C (space group Fd-3m, no. 227), Cu at a substitutional site, q = -1, 2 unpaired spins / HSE06 (remark: rough, as its spin state depends on the k-points) / distance from Cu to C (the nearest C): 1.75 Å / stretching force constant between Cu and C (the nearest C): 25.7 eV/Å² / distance from Cu to C (the 2nd to 4th nearest C): 1.78 Å / stretching force constant between Cu and C (the 2nd to 4th nearest C): 20.3 eV/Å²
3C-SiC, Cu atom occupying a C lattice site, net charge +3, off-centre Cu in the optimised geometry, akin to an interstitial with an adjacent vacancy / HSE06 (remark: from a small supercell, whose images affect the defect strongly) / distance from Cu to C (the 3 nearest C among the neighbors of Cu and of its starting site): 2.12 Å / stretching force constant between Cu and C (the 3 nearest C among the neighbors of Cu and of its starting site): 4.1 eV/Å² / distance from Cu to Si (the 3 nearest Si among the neighbors of Cu and of its starting site): 2.19 Å / stretching force constant between Cu and Si (the 3 nearest Si among the neighbors of Cu and of its starting site): 8.6 eV/Å² / distance from Cu to Si (the 4th nearest Si among the neighbors of Cu and of its starting site): 3.40 Å / stretching force constant between Cu and Si (the 4th nearest Si among the neighbors of Cu and of its starting site): -0.6 eV/Å²